compound & space group & method & volume [Å³ per atom] \\
\hline
Hg₄TeSe₃ & P4̄3m & PBE+D4 & 31.2 \\
Li₂AgCd & F4̄3m & SevenNet-0 (machine-learned potential) & 18.0 \\
Nb₆PtAu & Pm3̄ & LDA & 16.7 \\
NaLi2TlTe3 & P4/mmm & PBE & 32.8 \\
Cd3STe2 & P31m & PET-OMat-S+D3(BJ) (machine-learned potential) & 31.3 \\
ScIn₂Al₃N₆ & P3m1 & MACE-MPA-0 (machine-learned potential) & 13.0 \\
Al₅P₂As₃ & R3m & MACE-MPA-0+D3(BJ) (machine-learned potential) & 21.7 \\
Cd₂SSe & P4̄m2 & PBE & 27.9 \\